Simulation summary

Within DFT (r2SCAN), GePtSr2 in P2_1/m is found to have a C11 of 80.2 GPa, a C12 of 35.3 GPa, a C13 of 31.5 GPa, a C22 of 99.5 GPa, a C23 of 20.0 GPa and a C33 of 72.3 GPa.
C8H7FO3 in C2 was studied in r²SCAN+rVV10, where its C46 equals -0.8 GPa.
Y2Ag5Al5 in Pmmm was studied in DFT (r2SCAN), where its C11 equals 197 GPa, its C12 equals 55.7 GPa, its C13 equals 65.4 GPa, its C22 equals 176 GPa, its C23 equals 56.0 GPa and its C33 equals 170 GPa.
Within DFT (r2SCAN), GeRu2SiSr2 in P4mm is found to have a C11 of 153 GPa, a C12 of 43.9 GPa, a C13 of 22.2 GPa, a C33 of 16.3 GPa, a C44 of 26.4 GPa and a C66 of 71.3 GPa.
Within DFT (r2SCAN), Pt9SnTi2 in P4/mmm is found to have a C11 of 337 GPa, a C12 of 199 GPa, a C13 of 193 GPa, a C33 of 327 GPa, a C44 of 98.1 GPa and a C66 of 119 GPa.
NaOH·H2O in Pbca was studied in r²SCAN+rVV10, where its C44 equals 7.8 GPa, its C55 equals 25.2 GPa and its C66 equals 8.1 GPa.
Within DFT (r2SCAN), AgAl5Sc6 in Cmmm is found to have a C44 of 85.2 GPa, a C55 of 88.1 GPa and a C66 of 10.3 GPa.
MgHf2 in I4/mmm was studied in DFT (r2SCAN), where its C11 equals 186 GPa, its C12 equals 5.1 GPa, its C13 equals 40.4 GPa, its C33 equals 111 GPa, its C44 equals 59.2 GPa and its C66 equals 17.3 GPa.
K3O4Pt2 in Cmcm was studied in DFT (r2SCAN), where its C44 equals 9.9 GPa, its C55 equals 26.0 GPa and its C66 equals 10.5 GPa.
AlPS4 in P2_1/c was studied in r²SCAN+rVV10, where its C46 equals -5.9 GPa.
Within r²SCAN+rVV10, CsP2PuS7 in P2_1/c is found to have a C44 of 13.4 GPa, a C55 of 13.1 GPa, a C66 of 10.1 GPa, a C15 of -0.7 GPa, a C25 of 1.7 GPa and a C35 of -4.8 GPa.
Within DFT (r2SCAN), AgCu7 in P4/mmm is found to have a C11 of 185 GPa, a C12 of 136 GPa, a C13 of 135 GPa, a C33 of 184 GPa, a C44 of 77.8 GPa and a C66 of 82.7 GPa.